Calculated properties

[r2SCANh] orthorhombic BiSc₁₅Mo₈O₄₈ (Fmm2, no. 42): calculated Eg^SOC = 2.39 eV, calculated density = 4.74 g/cm^3, decomposition energy (negative if stable) = 69 meV atom⁻¹
[r2SCAN] Zr2NbC2 (C2/m): heat of formation = -0.82 eV/atom
[r2SCAN] hexagonal Cu₃Pb (P6₃/mmc, no. 194): calculated density = 10.76 g/cm^3, decomposition energy (negative if stable) = 184 meV atom⁻¹, cohesive energy (E_coh) = 3.44 eV/atom, N(EF) = 0.27 per eV per atom
[r2SCAN] tetragonal LaHfPt (I4/mmm, no. 139): shear modulus = 25 GPa, Young's modulus = 69 GPa
[r2SCAN+rVV10] Sc2SnTe (Cmcm), (010) surface: work function = 3.52 eV
[r2SCAN+rVV10] rhombohedral Ba₂NiZn (R3m, no. 160): calculated density = 4.78 g/cm^3, decomposition energy (negative if stable) = 43 meV atom⁻¹, cohesive energy (E_coh) = 2.85 eV/atom, N(EF) = 0.62 per eV per atom
[G₀W₀@r2SCAN] rhombohedral MgTiN₂ (R3̄m, no. 166): calculated direct–fundamental quasiparticle gap difference (G₀W₀, electron–hole interaction neglected) = 1.19 eV
[r2SCAN] chalcopyrite-ordered GaSb₀.₅As₀.₅, (110) surface: r2SCAN molecular adsorption energy of CH₄ = -0.08 eV
[r2SCAN] tetragonal Th₂Hg (I4/mcm, no. 140), (111) surface: surface energy σ = 1.13 J/m²
[r2SCAN+U] monoclinic Ca₃MnO₄ (C2/m, no. 12), (311̄) surface: adsorption energy of H₂O at a cation site = -1.21 eV, adsorption energy of CO at a cation site = -0.26 eV, E_ads(CO) − E_ads(H₂O) on a metal or metalloid ion = 0.95 eV
[r2SCAN] orthorhombic PtSi (Pnma), (011) surface (remark: on (011), nearest to Si): r²SCAN barrier height ΔE‡ for dissociating adsorbed H₂S = 0.01 eV, r²SCAN transition state energy for dissociative chemisorption of H₂S = -0.363 eV
[r2SCAN] δ-LiV₂O₅: max. atomic moment = 0.35 μB, Js = 0.00 T, energy advantage of parallel spin alignment over the best alternative arrangement = -12 meV per magnetic atom